Task: estimate the r²SCAN+U+rVV10 result for Cs₃Mo₂Br₉ [P6₃/mmc].
Answer: computed least direct gap 3.06 eV

Q: What does HSE give for Cu5V2O10 [P21/c]?
A: The computed least direct gap is 3.12 eV.

Q: What does HSE give for C12H14N2O3S [P-1]?
A: The computed least direct gap is 3.33 eV and the computed band gap with spin-orbit coupling is 3.33 eV.

Task: estimate the r²SCAN result for NaPu₂F₇ [R3̄m].
Answer: computed least direct gap 1.22 eV and computed band gap with spin-orbit coupling 0.98 eV

Task: estimate the HSE result for Ba2ReH7 [Fmm2].
Answer: computed least direct gap 2.61 eV, computed band gap with spin-orbit coupling 2.27 eV and computed least direct gap with spin-orbit coupling 2.57 eV

Q: What does HSE give for Ba₂Fe₃O₈ [P1̄]?
A: The computed least direct gap is 2.42 eV.

Q: What does HSE give for SrH₂ (strontium dihydride) [P6₃/mmc]?
A: The computed least direct gap is 3.97 eV and the computed band gap with spin-orbit coupling is 2.16 eV.

Task: estimate the HSE result for Rb₂WCl₆ [C2/m].
Answer: computed least direct gap 1.46 eV

Q: What does HSE give for C₄H₁₀K₂O₁₂P₄Zn₂ [P1̄]?
A: The computed least direct gap is 6.72 eV and the computed band gap with spin-orbit coupling is 6.72 eV.

Q: What does HSE give for RbS2 [I-42d]?
A: The computed least direct gap is 3.01 eV and the computed band gap with spin-orbit coupling is 3.00 eV.

Task: estimate the r²SCAN result for K3CuMg2Cl9 [C2/m].
Answer: computed least direct gap 0.59 eV

Q: What does HSE give for NaCaSiO₃(OH) [P2₁]?
A: The computed least direct gap is 6.29 eV and the computed band gap with spin-orbit coupling is 6.29 eV.